Computed values

* Ru2Co5, slab cut parallel to the (0001) plane, ≈14-Å-thick layer, film plane {111} in the underlying cubic frame, outermost Ru exchanged for Cu: HSE06 D(E) averaged from about 0.2 eV below to about 0.2 eV above E_F 0.307 states/eV per atom, near-E_F spin polarization -27.53 %, highest spin moment of any atom 2.049 μ_B
* Ta8Rh, slab cut parallel to the (110) plane, roughly 14 angstroms thick: HSE06 D(E) averaged from about 0.2 eV below to about 0.2 eV above E_F 0.697 states/eV per atom
* Sr3PtGa3Ge2 in P-62m, no. 189, (10-10) facet, 6.2 Å thick film: HSE12s D(E) averaged from about 0.2 eV below to about 0.2 eV above E_F 0.861 states/eV per atom
* Co5Pd2 in C2/m, (001) surface, 15.1 Å film: HSE06 D(E) averaged from about 0.2 eV below to about 0.2 eV above E_F 0.261 states/eV per atom, near-E_F spin polarization -18.14 %
* Ag2CuAl2 in R-3m, no. 166, (10-11) facet, 9.9 Å thick film: r2SCAN+rVV10 D(E) averaged from about 0.2 eV below to about 0.2 eV above E_F 0.306 states/eV per atom
* VWSn in I4/mmm, no. 139: vdW-DF3-opt1 D(E) averaged from about 0.2 eV below to about 0.2 eV above E_F 0.971 states/eV per atom
* CuZnOS in P3m1, no. 156, (11-20) facet, 6.6 Å thick film: r2SCAN D(E) averaged from about 0.2 eV below to about 0.2 eV above E_F 0.438 states/eV per atom
* Pd2AuGa2 in P4/mbm: LDA D(E) averaged from about 0.2 eV below to about 0.2 eV above E_F 0.298 states/eV per atom
* Ti6AuGa5 in Immm, no. 71, (001) facet, 5.9 Å thick film: PBEsol D(E) averaged from about 0.2 eV below to about 0.2 eV above E_F 1.318 states/eV per atom
* L12 NbRu3 in Pm-3m, (311) surface, 5.8 Å film: PBEsol D(E) averaged from about 0.2 eV below to about 0.2 eV above E_F 1.291 states/eV per atom
* MoMn2B4 in Immm, (100) surface, 4.5 Å film: LDA D(E) averaged from about 0.2 eV below to about 0.2 eV above E_F 0.647 states/eV per atom, near-E_F spin polarization 19.80 %, highest spin moment of any atom 2.362 μ_B
* V4Al3 in I4/mmm, (100) surface, 6.2 Å film: r2SCAN D(E) averaged from about 0.2 eV below to about 0.2 eV above E_F 0.751 states/eV per atom